In3TaS4 (I-43m) by DFT (PBEsol) (remark: doubtful) -> mean electron effective mass 0.57 electron masses
monoclinic VH4O2BrCl (Cm) by hybrid DFT (HSE06) (remark: not the ground state) -> mean electron effective mass 0.41 electron masses